{"compound": "Tl4Dy3ScS8 (thallium dysprosium scandium sulfide)", "space_group": "R-3m", "method": "r²SCAN+rVV10", "m*_DOS (electrons) [m₀]": 1.6, "CB effective density of states at 300 K [per cm³]": 5.3e+19, "gap to the next-higher conduction band [eV]": 0.00, "valence-band hole effective mass [m₀]": 0.35, "density of states effective mass of holes [m₀]": 0.41, "hole effective density of states (Nv) at 300 K [per cm³]": 6.6e+18}
{"compound": "Sc3Se4 (scandium selenide)", "space_group": "R-3m", "method": "r²SCAN+rVV10", "interband contribution to ε2 at 0.5 eV": 0.48, "interband contribution to ε2 at 0.75 eV": 11, "interband contribution to ε2 at 1 eV": 12, "interband contribution to ε2 at 1.25 eV": 3.0, "interband contribution to ε2 at 1.5 eV": 0.99, "interband contribution to ε2 at 2 eV": 1.9}
{"compound": "LiBaHoS3 (lithium barium holmium sulfide)", "space_group": "Cmcm", "method": "r2SCAN", "dNN(Li–S) [Å]": 2.37, "dNN(Ho–S) [Å]": 2.71, "dNN(Ba–S) [Å]": 3.16}
{"compound": "Zr4PTe5", "space_group": "C2/m", "method": "r²SCAN+rVV10", "formation energy per atom [eV/atom]": -1.18}
{"compound": "Pd(BF4)F", "space_group": "C2/c", "method": "r²SCAN+rVV10", "E_hull [meV atom⁻¹]": 38, "atomisation energy per atom [eV/atom]": 4.47, "calculated density [g/cc]": 4.06}
{"compound": "Ba-Pd-Sn-Bi compound Ba2Pd4SnBi3", "space_group": "P-4m2", "method": "r²SCAN+rVV10", "number of 5p electrons per tin atom in filled states": 2.9, "occupied Sn 5p band centre relative to EF [eV]": -2.60, "number of 6s electrons per bismuth atom in filled states": 1.8, "occupied Bi 6s band centre relative to EF [eV]": -11.18, "number of 6p electrons per bismuth atom in filled states": 3.7, "occupied Bi 6p band centre relative to EF [eV]": -2.89}
{"compound": "GaFrSeS", "space_group": "P-1", "method": "HSE06", "computed minimum direct band gap [eV]": 3.60, "computed Eg^SOC [eV]": 3.54, "computed lowest direct energy gap with spin–orbit effects [eV]": 3.54}
{"compound": "Hg3BeSe4 (mercury beryllium selenide)", "space_group": "I-42m", "method": "r²SCAN+rVV10", "number of 5d electrons per mercury atom in filled states": 10, "band center ε_5d − E_VBM of occupied Hg states [eV]": -6.59, "number of 4p electrons per selenium atom in filled states": 4.8, "band center ε_4p − E_VBM of occupied Se states [eV]": -2.61}
{"compound": "Cr-Fe-Ir compound Cr2FeIr6", "space_group": "Fmmm", "system": "193Ir Mössbauer spectrum", "method": "r2SCAN", "mean isomer shift δ with respect to metallic iridium [mm/s]": 0.59}
{"compound": "Ba-Ca-Zn compound Ba2Ca3Zn2", "space_group": "Cmmm", "method": "r2SCAN", "unscreened free-carrier plasma energy ħω_p [eV]": 3.05, "smallest eigenvalue of the unscreened plasma frequency tensor [eV]": 2.65, "lowest plasmon energy [eV]": 8.52, "−ε1/ε2 at 633 nm": 1.0, "solar-weighted absorptance of an optically thick sample [%]": 36, "visible light transmittance of a 10 nm film [%]": 52}
{"compound": "Ba-Ir compound BaIr", "space_group": "P63/mmc", "method": "r²SCAN+rVV10", "unscreened free-carrier plasma energy ħω_p [eV]": 2.80, "smallest eigenvalue of the unscreened plasma frequency tensor [eV]": 1.44, "lowest plasmon energy [eV]": 8.10, "solar-weighted absorptance of an optically thick sample [%]": 58, "visible light transmittance of a 10 nm film [%]": 40, "hyperbolic window width [eV]": 0.08}
{"compound": "MgWF6 (magnesium tungsten fluoride)", "space_group": "R-3", "method": "r²SCAN+U", "average spin moment per W atom including induced moments [Bohr magnetons]": 2}
{"compound": "V6Mo5Fe", "space_group": "Immm", "method": "r2SCAN", "second-order elastic constant C11 [GPa]": 318, "second-order elastic constant C12 [GPa]": 130, "second-order elastic constant C13 [GPa]": 196, "second-order elastic constant C22 [GPa]": 388, "second-order elastic constant C23 [GPa]": 130, "second-order elastic constant C33 [GPa]": 319}
{"compound": "Pd-Au compound Pd5Au6", "space_group": "Cmmm", "method": "r2SCAN", "average imaginary part of the interband relative permittivity (800–2500 nm)": 32}
{"compound": "Sm3FeO6", "space_group": "Cmc21", "method": "r²SCAN+U", "Pugh's ratio B/G": 2.39, "P-wave velocity VP [km s⁻¹]": 5.64, "transverse sound velocity [km s⁻¹]": 2.92, "average sound velocity [km s⁻¹]": 3.27, "θD [K]": 401, "theoretical minimum κL [W m⁻¹ K⁻¹]": 1.1}
{"compound": "Ca3VN3 (calcium vanadium nitride)", "space_group": "Cmcm", "method": "GW (G₀W₀@r²SCAN)", "computed minimum direct band gap [eV]": 1.67, "Z(VBM)": 0.70, "CBM quasiparticle weight Z": 0.74}